Simulation summary

When In3SbS6 [P21/m] is calculated with DFT-r2SCAN, the a is 10.78 Å, the length of lattice vector b is 3.879 Å, the lattice parameter c is 12.63 Å, the crystal density is 4.558 g/cm^3, the average nearest-neighbor distance ⟨d_NN⟩ is 2.508 Å and the β (conventional cell) is 114.8 deg.
We ran DFT-HSE06 on the (100) surface of SrO3 [Aea2] (11.7 Å film) and found that its ionization potential (IP) is 5.14 eV.
When the v_N⁰ defect (next to 2 Al, 2 In and 2 Sc) in orthorhombic ordered Sc₀.₅In₀.₂₅Al₀.₂₅N [Cmmm, #65] (pure-element reservoirs, 48-atom supercell) is calculated with DFT-HSE06 (remark: doubtful: it includes the strain energy of another functional's geometry), the energy of formation is 2.72 eV.
When a sheet of BaPb2C2O6F2 [R-3m] (1 layer) is calculated with DFT-HSE06, the conduction band minimum below the vacuum level is 1.03 eV.
When a (001) slab of tetragonal W-Ir compound WIr₈ [I4/mmm, #139] (slab thickness = 3.8 Å) is calculated with DFT-PBEsol, the γ_surf is 3.43 J/m2.
We ran DFT-PBEsol on the v_Mn⁰ defect (4-fold site) in monoclinic BaSr₂Mn₂Si₄O₁₄ [C2, #5] (pure-element reservoirs, 46-atom supercell) and found that its energy of formation is 5.11 eV.
When tetragonal Ru-Co-Cu-Al compound RuCo₃CuAl₃ [P4mm, #99] is calculated with DFT-PBEsol, the density of states within about 0.4 eV of the Fermi energy is 0.716 states/eV per atom, the degree of spin polarisation around E_F is -35.74 % and the max. atomic spin moment m_s is 1.653 μB.
When Ba2C2Cl [C2/c] is calculated with DFT (LDA) (remark: doubtful: the average over energy may be far from the value at the Fermi level itself, and can even change the other way), the density of states within about 0.4 eV of the Fermi energy is 0.360 states/eV per atom.
We ran DFT-HSE06 on Sr2IrN2 [I4/mmm] (remark: doubtful: it includes the strain energy of another functional's geometry) and found that its formation enthalpy is -0.51 eV per atom.
When orthorhombic calcium gallium oxide Ca₂Ga₂O₅ [Ima2, #46] is calculated with DFT-r2SCAN, the formation enthalpy is -2.66 eV per atom.
We ran PET-MAD-S 1.6 (machine-learned potential) on the Sr_Ca defect in hexagonal calcium copper antimonide CaCuSb [P6₃/mmc, #194] (1 of 8 replaced) and found that its substitutional energy is -0.09 eV.
When a (100) slab of orthorhombic titanium cobalt germanide TiCoGe [Pnma, #62] (slab thickness = 9.2 Å) is calculated with DFT-PBEsol, the work function Φ is 2.98 eV.
When the Nb_Rh⁰ defect in orthorhombic niobium rhodium silicide NbRhSi [Pnma, #62] (pure-element reservoirs, 24-atom supercell) is calculated with TM (remark: doubtful: it includes the strain energy of another functional's geometry), the energy of formation is 2.03 eV.
When Fr3CsH4O4 [P1] is calculated with DFT (LDA) (remark: doubtful: it includes the strain energy of another functional's geometry), the formation enthalpy is -1.48 eV per atom.
We ran DFT-HSE06 on the Sb_As defect (next to 1 Al and 3 Ga) in monoclinic ordered Ga₀.₆Al₀.₄P₀.₂As₀.₈ [Cm, #8] (1 of 12 replaced) and found that its computed largest energy gap near the Fermi level is 1.774 eV and its computed highest occupied to lowest unoccupied eigenvalue gap is 1.774 eV.
We ran DFT-PBEsol on a (100) slab of tetragonal BeCN₂ [I4̄m2, #119] (slab thickness = 8.9 Å) and found that its γ_surf is 0.50 J/m2.